{"formula": "antiperovskite Sr₃SnO", "sg": "Pm3̄m", "xc": "HSE", "computed direct gap E_g,dir [eV]": 0.179}